Simulation summary

Crystal, Symmetry, Method, Mixing enthalpy with respect to P2/c ZnWO4 and P2/c MgWO4 [meV atom⁻¹]
ordered Mg0.5Zn0.5WO4, P2, HSE06, -0.353
ordered Mg0.25Zn0.75WO4, C2, r²SCAN, -0.254